- PdAl in P213, palladium-site arsenic (AsPd), sublattice concentration 1/16: DFT (r2SCAN) (remark: doubtful) substitutional energy 2.78 eV
- In6As5Sb in P-1: hybrid DFT (HSE06) density of states N(E) averaged over approximately E_F ± 0.4 eV 0.404 states/eV per atom
- NaAl11N12 in R3, two solute atoms far from each other: hybrid DFT (HSE06) calculated largest gap near E_F 2.625 eV, calculated energy separation between the highest filled and lowest empty states 1.123 eV, largest atomic spin magnetic moment 0.529 μB
- Pt2Cu13 in P-1, (001)-oriented surface, 10.9 Å thick film: DFT (r2SCAN) vacuum work function 4.67 eV
- Ni2InGa2 in P-3m1, (0001)-oriented surface, 9.7 Å thick film: DFT (LDA) density of states N(E) averaged over approximately E_F ± 0.2 eV 0.400 states/eV per atom
- Co11Pb3Si2 in P4/mmm: DFT (PBEsol) (remark: doubtful: the cell and its end members may not have kept one structure) enthalpy of mixing ΔH_mix from the Pm-3m end members Co11Si5 and Co11Pb5 -11.66 meV/atom
- MnIr5 in Cmmm: rMS-RPBEl net magnetization 0.34 μB/atom
- La12InSn3 in P4/mmm, neutral tin vacancy (VSn) (site 2 of 2), 32 atoms per supercell: r2SCAN+D3(BJ) density of states N(E) averaged over approximately E_F ± 0.4 eV 1.267 states/eV per atom